DFT results

According to r2SCAN on HSE06 geometries, a chromium-on-hafnium substitution in HfO4Zr (#7) (polar orthorhombic phase, Hf and Zr in alternate (001) planes, charge -2, spin 2, about C1 symmetry, nucleus: O with 1 Hf at 2.04 Å and 2 Zr at 2.04 to 2.14 Å, 2.66 Å from the atom with the most spin) (remark: in a test radical the isotropic part was over 25% off the all-electron value) has an isotropic ¹⁷O hyperfine coupling a of -6.49 MHz and an axial ¹⁷O hyperfine coupling b (A∥ = a + 2b) of -0.80 MHz.
According to HSE06, Al on Y's site next to Si on Y's site in cubic Y2O3 (Ia-3) (charge 0, spin 1/2, on the Y site with 6 O at a mean 2.28 Å and the Y site with 6 O at a mean 2.28 Å, about C1 symmetry, nucleus: O with 1 Si at 1.66 Å and 3 Y at 2.47 to 2.79 Å, 2.72 Å from the atom with the most spin) (remark: this charge is never the stable one) has an isotropic ¹⁷O hyperfine coupling a of -35.4 MHz, an axial ¹⁷O hyperfine coupling b (A∥ = a + 2b) of -1.95 MHz, a quadrupole coupling eQVzz/h of ¹⁷O of -4.00 MHz, a field-gradient asymmetry η of 0.18, a net spin on the atom (in its Voronoi cell) of 0.051 electrons and a net s spin on the atom (in its PAW sphere) of 0.004 electrons.